Calculated properties

| crystal | space group | system | functional | remark | result |
|---|---|---|---|---|---|
| aqueous-phase reaction between S(O)₂(OH)(OOH) and Si(OH)(GeH₃)₃ forming H₂SO₄ and Si(OH)(GeH₃)₂(OGeH₃) | - | purely implicit solvation in pure water, undissociated molecules at 1 M | r²SCAN-D4/SMD//B3LYP-D4 | checked against only a few measurements | Gibbs free energy of reaction at 25 °C -449.5 kJ mol⁻¹ |
| the reaction MoBr4* + H* → MoBr3* + HBr* on Si-terminated Mo3Si(110) precovered with 14.8 H per nm² | - | 1.35 nm² cell | harmonic transition-state theory on r²SCAN+rVV10//rev-vdW-DF2 | the same calculation in rev-vdW-DF2 missed its lab check on clean surfaces' barriers; the layer rearranges into a higher form than its reference, and a lower one may exist; an adsorbed state may be short-lived; the barrier may be too high, as the path starts above the reactants' lowest state; may be too fast, as any rise to the separated fragments isn't counted | log10 of the forward reaction rate per site in s⁻¹ at unit coverages and 200 °C -9.1; log10 of the forward reaction rate per site in s⁻¹ at unit coverages and 300 °C -5.2; log10 of the forward reaction rate per site in s⁻¹ at unit coverages and 400 °C -2.4 |
| Ga1 N1 | - | silver on the gallium site (AgGa), charge state -2 | PBEsol (partly with r²SCAN force constants) + T-matrix | not checked against measurements; the defect's scattering is probably a little low; a charged defect's resonance can depend on the cell's size | lowest resonant phonon-scattering frequency, sharp or broad, from the scattering phase shifts 2.0 THz |
| SiI₃OCH₃ adsorbed on the Si-terminated NbSi₂(10-12) surface pre-covered by 11.7 O nm⁻² | - | in-plane cell area 1.53 nm² | RPBE//rev-vdW-DF2 | the same calculation in rev-vdW-DF2 missed its lab check on clean surfaces; the surface itself rearranges; the layer has a lower arrangement that the search missed; may include a further rebuilding of the surface | adsorption energy E_ads (negative = bound) 0.34 eV |
| monoclinic HfO2 | P21/c | C on O's site next to Lu on Hf's site, charge +3, on the O site with 3 Hf at 2.04 to 2.14 Å, atom: C with 2 O at 1.32 to 1.33 Å and 2 Hf at 2.39 to 2.65 Å, part of the defect | HSE06 ΔSCF on r²SCAN geometries | such values missed their lab check | C 1s binding energy minus that of interstitial carbon in charge state +4 -2.98 eV |
| gaseous CoCl2(CO)3 | - | - | ωB97X-D3(BJ) | - | electric dipole moment 1.91 D |
| Al1 Ni1 | Pm-3m, #221 | vacancy-mediated chromium diffusion, Al-site substitutional–vacancy pair, vacancy also on the Al site | PBEsol on r²SCAN geometries | the same calculation in r2SCAN missed its lab check | activation energy of diffusion at a fixed vacancy concentration 2.35 eV |
| bare CoSi2(111), ending in a Si-Co-Si trilayer | - | ordered monolayer of the amine C6H7N (R-NH2 → RNH2*, R = phenyl), 4.1 molecules per nm², 2 per cell | optB88-vdW on rev-vdW-DF2 geometries | this kind of calculation missed its lab check; such changes were mostly too negative; noisy by about 0.05 eV; not every molecule is bonded to the surface | work function change upon coating -1.95 eV |
| monoclinic ZrO2 | P21/c | Ni on Zr's site, net spin 2 μB at charge +2 and 1 μB at charge +1, in a metastable form at charge +1 | DFT-r2SCAN | the same atoms are lower as another defect; one charge would lose its carrier to a band; from an extrapolated curve; such values missed their lab check | reorganization energy in charge state +2, from the optimized geometry of charge state +1 0.60 eV; mean number of phonons emitted (Huang–Rhys factor) on relaxing in charge state +2 from the charge +1 geometry 14 |
| a-InGaZnO (In:Ga:Zn = 2:1:3) | - | Ga atom (bonded to 5 O at 1.87 to 1.98 Å), defect-free, melt-quenched sample 3 | LAK on r²SCAN geometries | such values missed their lab check; a learned potential made the glass | ⁷¹Ga QCC (C_Q) 11.1 MHz |
| amorphous Si2N2O | - | reaction Si-N + H2S → Si-SH + H-N of one molecule with one Si-N bond, at the bond with the lowest transition state found | rev-vdW-DF2 on r²SCAN+rVV10 geometries | barely checked against measurements; a learned potential made the glass; probably about 0.2 eV too low, to judge by coupled cluster on molecules; the attacked bond doesn't fully break | Ea (from the molecule's lowest state next to the bond) 0.79 eV |
| ZrSiO4 | I41/amd | vacancy of O next to a vacancy of O, charge -3, spin 1/2, about C1 symmetry, nucleus: O with 1 Si at 1.70 Å and 2 Zr at 2.10 to 2.20 Å, 3.8 Å from the atom with the most spin | r²SCAN on HSE06 geometries | in a test radical the isotropic part was over 25% off the all-electron value | ¹⁷O A_iso -16.1 MHz; ¹⁷O anisotropic hfi parameter (A∥ − a)/2 -1.98 MHz |
| MoP | P-6m2 | Pd migration by the vacancy mechanism, on P's site, paired with a vacancy of P | RPBE on r²SCAN geometries | not checked against measurements | solute–vacancy binding enthalpy at 0 K (positive when the pair is bound) 0.05 eV |
| third intermediate in the aqueous cleavage of the Si-O bond of SiF3-OTi(OH)3 (a cluster model of a silicate of Ti) by OH⁻ | - | 3 further explicit waters, etchant at 1 mol/L, associative path; at this point: adduct | ωB97M-V/SMD//B3LYP-D4 | - | Si–O(leaving group) Wiberg bond index 0.49; IAO charge on the central Si atom 1.92 e; IAO-derived partial atomic charge on the O being displaced -0.73 e |
| interstitial H near the interface of amorphous Y2O3 on amorphous SiO2 | - | 2.0 Å into the amorphous SiO2 from interface 1, bonded to 1 O at charge +1, bonded to 1 Si at charge -1 | DFT-HSE06 | one site in one model | net spin polarization N↑ − N↓ in charge state -1 0.00 Bohr magnetons; distance from the H atom to its nearest bonded neighbor, Si, in the -1 charge state 1.484 angstrom; IAO charge of the H atom, charge state -1 -0.20 e |
| thermal ALD of ZrAl3 on Al-terminated D023-ZrAl3(110) from Zr(N(CH3)2)4, then Al(CH3)2Cl, then H2 | - | doses: 10 Pa for 2 s then 100 Pa for 10 s then 100 Pa for 10 s, with 5 s purges | a mean-field microkinetic model on rev-vdW-DF2 (worse than guessing on published processes) | this model missed its lab check; growth from the precursor alone may be false; the model has no sink for the precursor's carbon, so any that stays limits growth; saturation is unsure, as dense layers rebuild the surface; no growth of ZrAl3, with solid ZrC favoured; that may be false, as this functional puts deposition too far uphill | net per-cycle Al growth at 200 °C -0.0070 atoms/nm²; net per-cycle Zr growth at 200 °C 0.00 atoms/nm² |